Calculated properties

Si3CGe2 [I-4m2, no. 119] by DFT-PBEsol → calculated E_gap 0.00 eV
Cu3Ir [P-6m2, no. 187] by DFT (r2SCAN) → formation energy from the elements 0.08 eV atom⁻¹